Simulation summary

1. TiRuRhIn(110) surface (No. 216), t_film = 6.6 Å: N12 (remark: doubtful: it includes the strain energy of another functional's geometry) γ_surf 2.0 J/m2
2. Y2PdCuAl4(010) surface (No. 38), t_film = 10.6 Å: PBEsol γ_surf 1.6 J/m2
3. MnNi3 (P63/mmc), (0001) surface, 6.1 Å film: PBEsol γ_surf 2.3 J/m2
4. Hf3ZrBi2P2 (P3m1), (11-20) surface, 7.6 Å film: PBEsol γ_surf 1.6 J/m2
5. NbSiSb(101) surface (No. 129), t_film = 13.3 Å: PBEsol γ_surf 1.8 J/m2
6. ordered Cd0.5Zn0.5S(110) surface (No. 122), t_film = 6.0 Å: MACE-MPA-0 (machine-learned potential) γ_surf 0.4 J/m2
7. KNa2P(110) surface (No. 225), t_film = 5.1 Å: LAK (remark: doubtful: it includes the strain energy of another functional's geometry) γ_surf 0.3 J/m2
8. Pt5NiGe3(010) surface (No. 38), t_film = 5.8 Å: HISS (remark: doubtful: it includes the strain energy of another functional's geometry) γ_surf 1.5 J/m2
9. WMo6(001) surface (No. 139), t_film = 11.0 Å: optB88-vdW (remark: doubtful: it includes the strain energy of another functional's geometry) γ_surf 3.5 J/m2
10. IrNiSi(110) surface (No. 216), t_film = 15.4 Å: PBEsol γ_surf 2.3 J/m2
11. TiRu2Pt2Al3(110) surface (No. 99), t_film = 6.5 Å: PBEsol γ_surf 1.9 J/m2
12. ordered Sn0.8Ge0.2Te(11-20) surface (No. 166), t_film = 6.6 Å: LDA (remark: doubtful: it includes the strain energy of another functional's geometry) γ_surf 0.5 J/m2
13. LuCuAl(10-10) surface (No. 189), t_film = 12.1 Å: BEEF-vdW (remark: doubtful: it includes the strain energy of another functional's geometry) γ_surf 1.6 J/m2
14. MgTi2Pt2 (P4/mbm), (101) surface, 9.6 Å film: r2SCAN+SOC (remark: doubtful: it includes the strain energy of another functional's geometry) γ_surf 1.8 J/m2
15. LuBiO3(100) surface (No. 62), t_film = 12.2 Å: HISS+SOC (remark: doubtful: it includes the strain energy of another functional's geometry) γ_surf 0.9 J/m2
16. ZrSb (Cmcm), (010) surface, 5.2 Å film: HSE06 (remark: doubtful: it includes the strain energy of another functional's geometry) γ_surf 1.0 J/m2
17. ZrTiCu (P4/nmm), (100) surface, 6.1 Å film: HISS (remark: doubtful: it includes the strain energy of another functional's geometry) γ_surf 2.2 J/m2
18. NbAu4 (I4/m), (110) surface, 4.5 Å film: r2SCAN γ_surf 1.2 J/m2
19. Sc3SbSe2 (C2/c), (010) surface, 17.6 Å film: PBEsol γ_surf 0.9 J/m2
20. Sc2Pt4AlSi(010) surface (No. 38), t_film = 8.8 Å: PET-OMat-S (machine-learned potential) γ_surf 1.7 J/m2
21. ordered Cd0.5Hg0.5S(11-20) surface (No. 156), t_film = 4.1 Å: HSE06 (remark: doubtful: it includes the strain energy of another functional's geometry) γ_surf 0.2 J/m2
22. Sc2Mn3Ge (P63/mmc), (10-10) surface, 12.7 Å film: HSE06 (remark: doubtful: it includes the strain energy of another functional's geometry) γ_surf -1.5 J/m2
23. RhNi3(0001) surface (No. 194), t_film = 8.2 Å: r2SCAN γ_surf 2.0 J/m2
24. Mn3Ga2Al(100) surface (No. 65), t_film = 7.6 Å: PBEsol γ_surf 1.9 J/m2
25. CaP4(010) surface (No. 14), t_film = 5.2 Å: r2SCAN+D3(BJ)-ATM γ_surf 0.8 J/m2
26. NiCu2Al(100) surface (No. 139), t_film = 7.0 Å: PET-OMAD-S (machine-learned potential) γ_surf 2.1 J/m2
27. Fe3B (Pnma), (010) surface, 16.3 Å film: HSE06 (remark: doubtful: it includes the strain energy of another functional's geometry) γ_surf 2.4 J/m2
28. CuSn2(100) surface (No. 62), t_film = 5.3 Å: PET-OMAD-S (machine-learned potential) γ_surf 0.5 J/m2
29. gallium(III) sulfide(010) surface (No. 8), t_film = 5.5 Å: WC (remark: doubtful: it includes the strain energy of another functional's geometry) γ_surf 0.6 J/m2
30. CsRbAuCl (R3m), (11-20) surface, 12.0 Å film: HSE06 γ_surf 0.2 J/m2
31. In2ZrF6(010) surface (No. 12), t_film = 7.7 Å: HSE06 γ_surf 0.1 J/m2
32. Zr2WGe2(100) surface (No. 127), t_film = 10.2 Å: BLYP (remark: doubtful: it includes the strain energy of another functional's geometry) γ_surf 1.5 J/m2